With r2SCAN, we obtain for GaSc4Se2S in No. 10 a CIELAB lightness L* of 69, a CIELAB red-green coordinate a* of 1, a CIELAB yellow-blue coordinate b* of 7 and a chroma C* of 7.